compound & case & functional & shortest distance from the molecule's Hf to an inhibitor's O [Å] & height of the precursor's Hf above the undisturbed layer's top heavy atom [Å] & net Bader charge of the adsorbed molecule [e] \\
\hline
clean (110) surface of tungsten & HfCl4 adsorbed on a full inhibitor layer of acetic acid (bound by AcOH → C2H3O2* + ½ H2; 7.4 per nm²), 1.48 nm² cell & r2SCAN+rVV10 & 2.20 & 2.5 & -0.09 \\